{"formula": "WNbCSi", "sg": "#160", "xc": "optB88-vdW", "near-Fermi-level density of states (DOS, window half-width ≈ 0.2 eV) [states/eV per atom]": 0.777, "mean carrier speed at the Fermi energy [10⁵ m/s]": 3.841}
{"formula": "ordered GaSb0.75P0.25", "sg": "#215", "xc": "DFT-PBEsol", "near-Fermi-level density of states (DOS, window half-width ≈ 0.2 eV) [states/eV per atom]": 0.020, "G_Hill [GPa]": 34.13, "Young's modulus (Voigt–Reuss–Hill average) [GPa]": 85.49, "elastic constant C11 [GPa]": 90.36, "elastic constant C12 [GPa]": 41.13, "elastic constant C44 [GPa]": 42.48}
{"formula": "CdSiPCl", "sg": "#156", "xc": "rev-vdW-DF2", "remark": "doubtful", "near-Fermi-level density of states (DOS, window half-width ≈ 0.2 eV) [states/eV per atom]": 0.189}
{"formula": "Sn4C3Ge", "sg": "#115", "xc": "DFT (LDA)", "near-Fermi-level density of states (DOS, window half-width ≈ 0.2 eV) [states/eV per atom]": 0.112}
{"formula": "NiCu4", "sg": "#166", "case": "+1.2% uniaxial strain along [0001]", "xc": "DFT-PBEsol", "near-Fermi-level density of states (DOS, window half-width ≈ 0.2 eV) [states/eV per atom]": 0.473, "energy relative to the unstrained structure [meV atom⁻¹]": 1.008}
{"formula": "Mn3FeGe4", "sg": "R3", "case": "at 4 GPa", "xc": "DFT-PBE", "near-Fermi-level density of states (DOS, window half-width ≈ 0.2 eV) [states/eV per atom]": 0.527, "spin polarisation in the vicinity of the Fermi level [%]": -50.70, "largest atomic spin magnetic moment [Bohr magnetons]": 2.072}
{"formula": "TaNb2VC3", "sg": "R3m", "xc": "BLYP", "near-Fermi-level density of states (DOS, window half-width ≈ 0.2 eV) [states/eV per atom]": 0.479}
{"formula": "ordered Hf0.5Zr0.5N", "sg": "#123", "case": "+3% biaxial strain in the (100) plane, other dimensions held", "xc": "DFT-PBEsol", "near-Fermi-level density of states (DOS, window half-width ≈ 0.2 eV) [states/eV per atom]": 0.319, "mean carrier speed at the Fermi energy [10⁵ m/s]": 9.822, "energy relative to the unstrained structure [meV atom⁻¹]": 39.40, "⟨σ_∥⟩ (tension positive) [GPa]": 17.20}